Calculated properties

## Pd2Pt13Al [P4/mmm], far configuration
BEEF-vdW results
average DOS within approximately ±0.4 eV of the Fermi level: 1.289 states/eV per atom

## HfZr2Ti3Sn3 [Amm2]
MACE-MPA-0 (machine-learned potential) results
incompressibility: 114 GPa

## Ga5Sb3Se3 [Pmm2]
r2SCAN meta-GGA results
computed band gap Eg: 0.42 eV

## platinum disulfide [R-3m], two-dimensional crystal, 2-layer
r2SCAN+D3(BJ) results
energy of cleavage: 0.44 J/m²

## Zn5Cd2Te7 [P1], copper replacing zinc (site 2 of 5), on 1 of 10 sublattice sites
PET-OMat-S (machine-learned potential) results
substitution energy: 0.89 eV

## (001) lead dioxide surface [Pnma], 5.6 Å thin film
BEEF-vdW results
E_vac − E_CBM: 7.36 eV

## (110) Heusler SnNi2Nb surface, 13.0 Å thin film
HSE06 hybrid DFT results
computed band gap Eg: 0.00 eV
observed: bulk SnNi2Nb (Heusler, Fm-3m): band gap 0 eV (a metal, no gap)

## MnSeF [P3m1]
r2SCAN+rVV10 results
lattice parameter along the a axis: 3.376 angstrom
unit-cell edge length c: 5.303 angstrom
D_calc: 4.852 g/cm3
mean NN distance: 2.275 angstrom
mean interlayer d-spacing: 5.303 angstrom

## Pt2B [P6_3/mmc], cadmium replacing platinum, on 1 of 16 sublattice sites
optPBE-vdW results
average DOS within approximately ±0.4 eV of the Fermi level: 0.426 states/eV per atom

## (100) ZrCs2Cl4Br2 surface [C2/m], 12.8 Å thin film
HSE06 hybrid DFT results
ionisation energy: 6.95 eV

## L21 InAg2Sc, gold replacing silver, on 1 of 16 sublattice sites
SevenNet-0 (machine-learned potential) results
substitution energy: -0.70 eV

## PtNb6B7 [C2/c], far configuration
r2SCAN+SOC results
remark: doubtful: it includes the strain energy of another functional's geometry
energy of the pair relative to the two isolated defects: 0.014 eV

## Mo2SSe2Te [Pmn2_1], neutral vacancy on the molybdenum sublattice (next to 3 S and 3 Se), relative to the pure elements, supercell of 24 atoms
rVV10 results
defect formation enthalpy ΔHf: 4.57 eV

## Al3Cu2CoZrSc2 [Amm2]
PET-OMat-S (machine-learned potential) results
shear modulus (VRH average): 36.89 GPa
E_Hill: 98.91 GPa
Poisson's ratio (Voigt–Reuss–Hill average): 0.341
longitudinal wave speed cL in a polycrystal: 5.514 km/s
transverse acoustic velocity vT in polycrystalline form: 2.711 km/s
Debye temperature from elastic wave velocities: 356.2 K

## Hg4RbK3Cs4Te4 [P222]
MACE-MPA-0 (machine-learned potential) results
average volume per atom: 41.9 Å^3/atom

## Sc3Te2S2 [C2/m]
r2SCAN meta-GGA results
formation enthalpy: -1.82 eV/atom

## HfGeSi2O8 [Immm], neutral Si vacancy, 48-atom cell
HSE06 hybrid DFT results
remark: doubtful
total magnetic moment per cell: 4 μ_B

## Al4Ga2InP7 [Imm2], neutral vacancy on the gallium sublattice (site 1 of 2), supercell of 28 atoms
r2SCAN meta-GGA results
computed widest gap in the density of states around EF: 0.710 eV
computed energy gap between occupied and unoccupied states: 0.000 eV

## GaInHf6N [F-43m]
r2SCAN meta-GGA results
D_calc: 12.46 g/cm3
mean NN distance: 2.432 angstrom
lattice parameter along the a axis: 8.779 angstrom
average distance from In to its 12 nearest neighbors: 3.104 angstrom
average distance from Ga to its 12 nearest neighbors: 3.104 angstrom

## AlZn3Zr4 [P4/mmm]
r2SCAN meta-GGA results
average volume per atom: 18.6 Å^3/atom

## Cd2SSe [I212121]
DFT-LDA results
computed widest gap in the density of states around EF: 0.604 eV
computed energy gap between occupied and unoccupied states: 0.604 eV

## Ag2CuFr3Sb2 [C2/m]
r2SCAN+SOC results
remark: doubtful: the cell and its end members may not have kept one structure
E_mix (ref. Fr3Ag3Sb2 and Fr3Cu3Sb2, both R-3m): -0.372 meV/atom

## Mo4NbTa3 [P4/mmm], hafnium replacing niobium, on 1 of 4 sublattice sites
HSE06 hybrid DFT results
substitution energy: 0.67 eV

## Ti8C4NO3 [R-3m], neutral N-on-C antisite (site 2 of 2), 32-atom cell
r2SCAN meta-GGA results
average DOS within approximately ±0.4 eV of the Fermi level: 0.373 states/eV per atom

## Sr2Ag4SbAs3 [P-4m2], neutral Sb interstitial, 30-atom cell
GGA-PBEsol results
average DOS within approximately ±0.4 eV of the Fermi level: 0.252 states/eV per atom

## HgCdMg2Se4 [P3m1], aluminum replacing cadmium, on 1 of 4 sublattice sites
WC results
computed widest gap in the density of states around EF: 0.560 eV
computed energy gap between occupied and unoccupied states: 0.000 eV

## Ta2GaC MAX phase [P63/mmc]
optB86b-vdW results
average DOS within approximately ±0.4 eV of the Fermi level: 0.362 states/eV per atom

## Co4Ir6RuMo [P-1]
SevenNet-0 (machine-learned potential) results
average volume per atom: 13.4 Å^3/atom

## dinickel boride [I4/mcm], cadmium replacing nickel, on 1 of 16 sublattice sites
r2SCAN meta-GGA results
substitution energy: 2.31 eV

## PbSnSSe [R-3m], (10-10) surface, 4.8 Å film
HSE06 hybrid DFT results
remark: doubtful: a label or description may not fit the structure that was computed
ionisation energy: 5.16 eV

## NiPt2Co [Pmm2], neutral platinum-on-nickel antisite, relative to the pure elements, supercell of 32 atoms
r2SCAN meta-GGA results
defect formation enthalpy ΔHf: 0.02 eV

## TiZr2SiO8 [Cmm2], hafnium replacing zirconium (site 1 of 2), on 1 of 8 sublattice sites
HSE06 hybrid DFT results
computed widest gap in the density of states around EF: 3.874 eV
computed energy gap between occupied and unoccupied states: 3.874 eV